Computed values

atomic N adsorbed on bare GaN(10-10) (coverage 1.01 per nm²) was studied in r2SCAN+rVV10 (remark: at best metastable, as a reacted form is lower in r2SCAN+rVV10; a bond of the surface opens), where its shortest N-Ga bond length between adsorbate and surface equals 1.95 Å and its shortest bond length between adsorbate N and surface N equals 1.28 Å.